1. dissociation of adsorbed CH₃NHCH into adsorbed CH₃NHC and H on Ru(101̄1): rev-vdW-DF2 (remark: this method missed its lab check) activation energy from the adsorbed reactant 0.36 eV
2. the reaction MoH(Cp)* → Mo(Cp)* + H* on Mo(110): RPBE//rev-vdW-DF2 activation energy from the adsorbed reactant 0.35 eV